DFT results

* CdIn4P4Se (space group R3m): DFT (r2SCAN) (remark: without LO-TO splitting) highest phonon wavenumber at q = 0 (without LO–TO splitting) 327 cm-1
* KLiTe2Zn (space group P3m1): LDA+U (remark: without LO-TO splitting) highest phonon wavenumber at q = 0 (without LO–TO splitting) 350 cm-1
* Al2InN3 (space group P3m1), +1% [0001] uniaxial strain: DFT (r2SCAN) (remark: without LO-TO splitting) highest phonon wavenumber at q = 0 (without LO–TO splitting) 792 cm-1
* Au2CuTa (space group P4mm): EAM (force field) (remark: without LO-TO splitting) highest phonon wavenumber at q = 0 (without LO–TO splitting) 207 cm-1
* Ga2Ge (space group C2/m): DFT-PBEsol (remark: without LO-TO splitting) highest phonon wavenumber at q = 0 (without LO–TO splitting) 135 cm-1
* Pt4Cu (space group I4/mmm): EAM (force field) (remark: without LO-TO splitting) highest phonon wavenumber at q = 0 (without LO–TO splitting) 216 cm-1
* MoIn2SbO8 (space group Cmmm): hybrid DFT (HSE06) (remark: not the ground state; without LO-TO splitting) highest phonon wavenumber at q = 0 (without LO–TO splitting) 804 cm-1
* HfIn2Sn (space group I-4m2): PET-OMat-S (machine-learned potential) (remark: without LO-TO splitting) highest phonon wavenumber at q = 0 (without LO–TO splitting) 137 cm-1
* Sn2Pb3Se2Te3 (space group R3m), -0.8% uniaxial strain along [1-100]: DFT (r2SCAN) (remark: without LO-TO splitting) highest phonon wavenumber at q = 0 (without LO–TO splitting) 142 cm-1
* O4SrZn3 (space group Pm-3m): MACE-MPA-0 (machine-learned potential) (remark: without LO-TO splitting) highest phonon wavenumber at q = 0 (without LO–TO splitting) 558 cm-1
* In3Ga2AlSb6 (space group Pmm2): DFT-PBEsol (remark: without LO-TO splitting) highest phonon wavenumber at q = 0 (without LO–TO splitting) 307 cm-1
* CaCo2P2 (space group I4/mmm): hybrid DFT (HSE06) (remark: without LO-TO splitting) highest phonon wavenumber at q = 0 (without LO–TO splitting) 366 cm-1